Task: estimate the DFT-LDA result for GaN, layered hexagonal, buckling suppressed by constraint, La dopant on 33.3% of cation sites (clamped to the wurtzite phase's (0001) plane at +1% biaxial strain, one quasi-random Ga32La16N48 cell) (remark: not checked against measurements).
Answer: energy relative to the wurtzite film 305.4 meV per formula unit

Q: What does DFT-LDA give for layered hexagonal GaN with buckling suppressed by constraint (clamped to the wurtzite phase's (0001) plane at -3% biaxial strain) (remark: not checked against measurements)?
A: The energy relative to the wurtzite film is 717.5 meV per formula unit.

Q: What does r2SCAN meta-GGA give for Al0.67Sc0.33N, layered hexagonal, buckling suppressed by constraint, Ga dopant on 8.33% of cation sites (clamped to the wurtzite phase's (0001) plane at -2% biaxial strain, one quasi-random Al28Sc16Ga4N48 cell) (remark: not checked against measurements)?
A: The energy relative to the wurtzite film is 401.4 meV per formula unit.

Task: estimate the r2SCAN meta-GGA result for layered hexagonal (held flat) GaN with Sc on 41.7% of the cation sites (clamped to the wurtzite phase's (0001) plane at +3% biaxial strain, one quasi-random Ga28Sc20N48 cell) (remark: not checked against measurements).
Answer: energy relative to the wurtzite film 127.9 meV per formula unit

Q: What does HSE06 on r2SCAN+rVV10 geometries give for AlN, layered hexagonal, buckling suppressed by constraint, La dopant on 16.7% of cation sites (clamped to the wurtzite phase's (0001) plane at 0% biaxial strain, one quasi-random Al40La8N48 cell) (remark: not checked against measurements)?
A: The energy relative to the wurtzite film is 431.6 meV per formula unit.

Q: What does r2SCAN+rVV10 give for layered hexagonal (held flat) GaN with Lu on 8.33% of the cation sites (clamped to the wurtzite phase's (0001) plane at -1% biaxial strain, one quasi-random Ga44Lu4N48 cell) (remark: not checked against measurements)?
A: The energy relative to the wurtzite film is 566.9 meV per formula unit.

Q: What does r2SCAN+rVV10 give for AlN, layered hexagonal, buckling suppressed by constraint, Sc dopant on 33.3% of cation sites (clamped to the wurtzite phase's (0001) plane at -2% biaxial strain, one quasi-random Al32Sc16N48 cell) (remark: not checked against measurements)?
A: The energy relative to the wurtzite film is 378.6 meV per formula unit.

Q: What does DFT-LDA give for layered hexagonal (held flat) Al0.67Sc0.33N with B on 8.33% of the cation sites (clamped to the wurtzite phase's (0001) plane at -1% biaxial strain, one quasi-random Al28Sc16B4N48 cell) (remark: not checked against measurements)?
A: The energy relative to the wurtzite film is 188.7 meV per formula unit.

Q: What does r2SCAN meta-GGA give for Al0.75Sc0.25N, layered hexagonal, buckling suppressed by constraint, B dopant on 8.33% of cation sites (clamped to the wurtzite phase's (0001) plane at -2% biaxial strain, one quasi-random Al32Sc12B4N48 cell) (remark: not checked against measurements)?
A: The energy relative to the wurtzite film is 298.7 meV per formula unit.

Task: estimate the r2SCAN+rVV10 result for Zn-Si co-doped h-BN-like AlN (8.33% Zn, 8.33% Si of cation sites), constrained to be planar (clamped to the wurtzite phase's (0001) plane at +3% biaxial strain, one quasi-random Al40Zn4Si4N48 cell) (remark: not checked against measurements).
Answer: energy relative to the wurtzite film 249.1 meV per formula unit

Task: estimate the RPA@r2SCAN on r2SCAN+rVV10 geometries result for layered hexagonal ZnO with buckling suppressed by constraint (clamped to the wurtzite phase's (0001) plane at -2% biaxial strain) (remark: not checked against measurements).
Answer: energy relative to the wurtzite film 415.8 meV per formula unit

Q: What does DFT (PBEsol) give for layered hexagonal AlN with buckling suppressed by constraint (clamped to the wurtzite phase's (0001) plane at -3% biaxial strain) (remark: not checked against measurements)?
A: The energy relative to the wurtzite film is 664.0 meV per formula unit.

Task: estimate the DFT-LDA result for AlN, layered hexagonal, buckling suppressed by constraint, Lu dopant on 33.3% of cation sites (clamped to the wurtzite phase's (0001) plane at +3% biaxial strain, one quasi-random Al32Lu16N48 cell) (remark: not checked against measurements).
Answer: energy relative to the wurtzite film 119.5 meV per formula unit

Task: estimate the r2SCAN+rVV10 result for GaN, layered hexagonal, buckling suppressed by constraint, Gd dopant on 16.7% of cation sites (clamped to the wurtzite phase's (0001) plane at -3% biaxial strain, one quasi-random Ga40Gd8N48 cell) (remark: not checked against measurements).
Answer: energy relative to the wurtzite film 540.7 meV per formula unit

Task: estimate the HSE06 on r2SCAN+rVV10 geometries result for GaN, layered hexagonal, buckling suppressed by constraint, Y dopant on 8.33% of cation sites (clamped to the wurtzite phase's (0001) plane at +1% biaxial strain, one quasi-random Ga44Y4N48 cell) (remark: not checked against measurements).
Answer: energy relative to the wurtzite film 462.8 meV per formula unit

Task: estimate the r2SCAN meta-GGA result for GaN, layered hexagonal, buckling suppressed by constraint, Sc dopant on 33.3% of cation sites (clamped to the wurtzite phase's (0001) plane at +2% biaxial strain, one quasi-random Ga32Sc16N48 cell) (remark: not checked against measurements).
Answer: energy relative to the wurtzite film 226.1 meV per formula unit